{"formula": "Cd3ZnS3Se", "sg": "Cm, monoclinic", "xc": "DFT-PBEsol", "bulk modulus [GPa]": 61}